Simulation summary

According to PET-OMat-S (machine-learned potential), orthorhombic LiGaSSe in No. 31 has a min. optical phonon freq. at Γ (imag. as negative) of 34.68 cm⁻¹.

At the LDA level, rhombohedral GeSb2Se2Te2 in No. 166 shows a min. optical phonon freq. at Γ (imag. as negative) of 32.13 cm⁻¹.

According to SevenNet-0+D3(BJ) (machine-learned potential), Ti2SO in Imm2 has a min. optical phonon freq. at Γ (imag. as negative) of 88.82 cm⁻¹.

At the PET-OMat-S (machine-learned potential) level, orthorhombic CoPdAs in No. 62 shows a min. optical phonon freq. at Γ (imag. as negative) of 86.74 cm⁻¹.

According to PET-OMAD-S+D3(BJ) (machine-learned potential), monoclinic InGa2Se2S in No. 8 has a min. optical phonon freq. at Γ (imag. as negative) of 44.02 cm⁻¹.

According to PBEsol, orthorhombic IrNiGeSi in No. 25 has a min. optical phonon freq. at Γ (imag. as negative) of 95.92 cm⁻¹.

At the PBE level, ScInAl2N4 in R-3m shows a min. optical phonon freq. at Γ (imag. as negative) of 111.5 cm⁻¹, an orientationally averaged electronic relative permittivity εr,∞ of 7.736, an isotropically averaged refractive index n(λ → ∞) of 2.781 and an optical anisotropy Δn (ne − no) of 0.040.

At the PBEsol level, MoSiO4 in Cmmm shows a min. optical phonon freq. at Γ (imag. as negative) of 133.7 cm⁻¹.